Calculated properties

Crystal  Space group  System  Theory  Remark  Substitutional energy [eV]
tricopper silicide (Cu₃Si)  C2/m, No. 12  bismuth incorporated on the silicon sublattice, substituted fraction x = 1/8  PET-MAD-S 1.6 (machine-learned potential)  -  1.93
WTaGe  P31m, No. 157  vanadium incorporated on the tantalum sublattice, substituted fraction x = 1/9  r2SCAN+SOC  doubtful: it includes the strain energy of another functional's geometry  0.58
SnPb₂S₂Se  Pm, No. 6  bromine incorporated on the sulfur sublattice (site 4 of 4), substituted fraction x = 1/8  HSE06  -  0.37
SrP4  P-1  K substituting for Sr, 1 in 6  HSE06  -  2.48
Ga₄N₃As  Pm, No. 6  silicon incorporated on the arsenic sublattice, substituted fraction x = 1/4  SevenNet-0 (machine-learned potential)  -  0.65
aluminum (Al)  I4/mmm, No. 139  substitutional antimony, substituted fraction x = 1/36  BEEF-vdW  -  1.14
Al₃Ni₂Ru₂Ti  Cm, No. 8  molybdenum incorporated on the titanium sublattice, substituted fraction x = 1/4  PET-OMAD-S (machine-learned potential)  -  2.09
NiCaO₃  R-3c, No. 167  sodium incorporated on the calcium sublattice, substituted fraction x = 1/8  LDA  doubtful: it includes the strain energy of another functional's geometry  4.67
stannite copper zinc germanium selenide  -  phosphorus incorporated on the selenium sublattice, substituted fraction x = 1/16  PBEsol  -  0.63
L12 Ni₃Ge  -  tin incorporated on the germanium sublattice, substituted fraction x = 1/8  PBEsol  -  0.67
SnPb₅SSe₅  P1, No. 1  bismuth incorporated on the lead sublattice (site 4 of 5), substituted fraction x = 1/15  PBEsol  doubtful  0.53
NiPtRhW  I-4m2, No. 119  copper incorporated on the platinum sublattice, substituted fraction x = 1/8  AM05  doubtful: it includes the strain energy of another functional's geometry  1.08